r2SCAN meta-GGA gives LiK2BO3 in C2 a distance to the next valence band of 0.02 eV.
r²SCAN+rVV10 gives Pa2Li3KSe6 in C2/m an electrons per atom (filled shells, K 3p) of 6.0, a band centre from the valence band top (filled shells, K 3p) of -13.96 eV, an electrons per atom (filled shells, Pa 6d) of 2.4, an electrons per atom (filled shells, Pa 5f) of 1.8, a band centre from the valence band top (filled shells, Pa 5f) of -1.02 eV and an electrons per atom (filled shells, Se 4p) of 4.7.
r2SCAN meta-GGA gives CaMnFeGe2 in I-4m2 a quadrupole coupling size (Ge) of 38.1 MHz and a highest NQR line (Ge) of 6.33 MHz.
r2SCAN meta-GGA gives BaSiB2Se6 in P1 an elastic constant (C45) of 5.3 GPa, an elastic constant (C46) of 5.9 GPa and an elastic constant (C56) of 2.0 GPa.
r2SCAN meta-GGA gives Ga6Co7Zr4 in Im-3m a shear modulus of 75.2 GPa, a Young's modulus of 191 GPa, a Poisson ratio of 0.27, a density of 7.98 g/cm³, a hydrostatic bulk modulus of 138 GPa and a universal anisotropy index of 0.34.
r2SCAN meta-GGA predicts that Cu4LaSi2 in Cmmm has an interband ε2 (3 eV) of 11 and an interband ε2 (5 eV) of 7.9.
r2SCAN meta-GGA gives In2BeS4 in I-42m a mean Bader charge (Be) of 1.68 e, a mean Bader charge (In) of 1.36 e and a mean Bader charge (S) of -1.10 e.
r2SCAN meta-GGA gives GaFeLa4 in P-1 a volume of 29.6 Å³/atom.